First-principles data

optB88-vdW//r²SCAN+rVV10 predicts that an inhibitor layer of benzoic acid (bound by PhCOOH → C7H5O2* + ½ H2) on bare Ru(0001) (1.57 nm² cell) (remark: r2SCAN+rVV10 missed its lab check on layers' densities and losses) has a differential reaction energy per molecule between coverages of 0 and 0.6 nm⁻² of -2.83 eV, a differential reaction energy per molecule between coverages of 0.6 and 1.3 nm⁻² of -2.85 eV, a differential reaction energy per molecule between coverages of 1.3 and 1.9 nm⁻² of -2.91 eV and a differential reaction energy per molecule between coverages of 1.9 and 2.5 nm⁻² of -1.15 eV. r²SCAN+rVV10 gives an inhibitor layer of butanal (bound by butanal → C4H7O* + ½ H2) on bare TiN(100) surface (1.78 nm² cell) (remark: this method missed its lab check on layers' densities and losses) a differential reaction energy per molecule between coverages of 4.5 and 5 nm⁻² of -1.00 eV, a differential reaction energy per molecule between coverages of 5 and 5.6 nm⁻² of -1.07 eV and a differential reaction energy per molecule between coverages of 5.6 and 6.2 nm⁻² of -0.45 eV. HSE06-D3(BJ)//r²SCAN+rVV10 predicts that an inhibitor layer of pyridine (bound by pyridine → pyridine*) on a-Al₂O₃ with a surface OH coverage of 7.2 per nm² (1.11 nm² cell) (remark: r2SCAN+rVV10 missed its lab check on layers' densities and losses; one more molecule would fit; one patch of a glass that a learned potential made; the slab has a lower form) has a differential reaction energy per molecule between coverages of 0 and 0.9 nm⁻² of -1.44 eV and a differential reaction energy per molecule between coverages of 0.9 and 1.8 nm⁻² of -0.98 eV. rev-vdW-DF2//r²SCAN+rVV10 gives an inhibitor layer of aniline (bound by aniline + Cl* → C6H6N* + HCl) on α-cristobalite SiO₂(101) surface with 4.9 Cl atoms per nm² (1.63 nm² cell) (remark: r2SCAN+rVV10 missed its lab check on layers' densities and losses; this layer may not form) a differential reaction energy per molecule between coverages of 0 and 0.6 nm⁻² of 0.10 eV, a differential reaction energy per molecule between coverages of 0.6 and 1.2 nm⁻² of 0.02 eV, a differential reaction energy per molecule between coverages of 1.2 and 1.8 nm⁻² of -0.06 eV, a differential reaction energy per molecule between coverages of 1.8 and 2.5 nm⁻² of -0.05 eV, a differential reaction energy per molecule between coverages of 2.5 and 3.1 nm⁻² of 0.11 eV and a differential reaction energy per molecule between coverages of 3.1 and 3.7 nm⁻² of -0.13 eV.